formula, space group, case, method, remark, result
single Zr atom on free-standing ML 1H-MoSe₂ with one empty Se column, -, -, HSE06+rVV10 on r2SCAN+rVV10 geometries, the same calculation in r2SCAN+rVV10 missed its lab check, "binding energy (at its deepest site, against the free atom, positive if bound) 6.66 eV; energy relative to the free atom (at the transition state for passing through) -4.61 eV; energy relative to an adatom on the pristine sheet (at its deepest site) -4.09 eV; energy relative to an adatom on the pristine sheet (at the transition state for passing through) -2.04 eV"
gas-phase dissociation 4-MeOC6H4NH2 → C6H6N (SMILES Nc1cc[c]cc1) + OCH3, -, parent molecule: 4-methoxyaniline, B2GP-PLYP-D3(BJ)//ωB97X-D3(BJ), not checked against measurements, bond dissociation energy at 0 K 4.30 eV
a-InGaZnO₄ at a low density of 5.24 g/cm³, -, "O atom (bonded to 2 In and 2 Zn at 1.93 to 2.16 Å), defect-free quenched configuration #2", r2SCAN, such values missed their lab check; a learned potential made the glass, quadrupole coupling C_Q of ¹⁷O 2.24 MHz; field-gradient asymmetry η 0.68
hafnium zirconate, "P1̄, no. 2", "Na_Zr, ordered structure, atoms exchanged with the bulk elements", HSE06, a hybrid suits this metal reservoir poorly; not checked against measurements, formation energy with Fermi level in mid gap 7.91 eV; most stable charge with Fermi level in mid gap -3 e; formation energy with Fermi level at valence band top (charge +1) 10.58 eV; formation energy with Fermi level at valence band top (charge 0) 11.31 eV; formation energy with Fermi level at valence band top (charge -1) 12.83 eV; formation energy with Fermi level at valence band top (charge -3) 16.09 eV
titanium(III) nitride, "Fm3̄m, no. 225", "(7 1̄ 1) face, vicinal of (100), no reconstruction, 2nd-lowest-energy step termination at mid-range μ in PBEsol, lowest CN = 3 (Ti), N step excess of −0.5 atoms per period over bulk and terrace contributions", r2SCAN+rVV10 on rescaled PBEsol geometries, "not checked against measurements; a single point with large forces left, so relaxing it would change the energy; run without spin, though a magnetic state lies lower", surface energy (chemical potentials midway between the pure elements' limits) 2.5 J/m2
gaseous TaF4(NHMe)⁺, -, "doublet, cation of: tetrafluoro(methylamido)tantalum", ωB97X-D3(BJ), -, Ta-F distance (center to ligand) 1.830 Å; Ta-N distance 2.255 Å; smallest F-Ta-F angle 97 degrees; largest F-Ta-F angle 120 degrees; smallest F-Ta-N angle 81 degrees; largest F-Ta-N angle 178 degrees
the reaction Si2H6* + Cl* → SiH3SiH2* + HCl* on Rh(111) precovered with 6.0 Cl per nm², -, 1.01 nm² cell, optB88-vdW//rev-vdW-DF2, "the same calculation in rev-vdW-DF2 missed its lab check on clean surfaces' barriers; a bond is so stretched that an adsorbate may be little more than its pieces; an adsorbed state may be short-lived; the path may rise further; only an estimate, as no saddle converged", reverse activation barrier from the separately adsorbed products 2.28 eV
wurtzite-structure GaN containing 12.5 at.% magnesium and 12.5 at.% titanium relative to total cations, -, "0 GPa, Ga₃₆Mg₆Ti₆N₄₈ quasirandom supercell, single configuration, one polar domain", LDA, not checked against measurements, "piezoelectric constant e33 1.18 C/m²; piezoelectric constant e31 -0.49 C/m²; piezoelectric constant e15 -0.26 C/m²; piezoelectric constant e31,f of a clamped film -0.91 C/m²"
isolated system of one neutral yttrium atom and one neutral xenon atom, -, "lowest potential curve found, separated-atom asymptote set to zero", scalar-relativistic CCSD(T), not checked against measurements, interaction energy (0.4 Å apart) 5662.8 eV; interaction energy (0.45 Å apart) 4057.1 eV; interaction energy (0.5 Å apart) 3019.8 eV; interaction energy (0.6 Å apart) 1758.0 eV; interaction energy (0.7 Å apart) 1040.4 eV; interaction energy (0.8 Å apart) 633.5 eV
bare RuAl(110), -, "N atom (bonded to 2 C, and to Al and Ru of the surface) of intact adsorbed pyridine, coverage 1.00 per nm²", RPBE ΔSCF on r2SCAN+rVV10 geometries, "its lab check passed, but had no case like this", "core-level N 1s binding energy (from the Fermi level, calibrated to one measured line) 398.39 eV"
isolated system of one neutral lithium atom and one neutral cadmium atom, -, "lowest potential curve found, separated-atom asymptote set to zero", scalar-relativistic Hartree-Fock, not checked against measurements, interaction energy (0.8 Å apart) 78.25 eV; interaction energy (0.9 Å apart) 50.61 eV; interaction energy (1 Å apart) 33.25 eV; interaction energy (1.1 Å apart) 22.49 eV; interaction energy (1.2 Å apart) 15.70 eV; interaction energy (1.3 Å apart) 11.29 eV
4H-SiC, P63mc, "interstitial Rh, in its lowest form at each charge", r2SCAN, not checked against measurements, "relaxation volume (charge -1, Fermi level at the valence band top) 17.4 Å³; relaxation volume (charge -1, Fermi level at the conduction band bottom) 17.0 Å³; slope of the formation energy with tensile biaxial strain in the (001) plane (charge -1, Fermi level at the valence band top) -412 meV/%; slope of the formation energy with tensile strain under uniaxial stress along [100] (charge -1, Fermi level at the valence band top) -165 meV/%"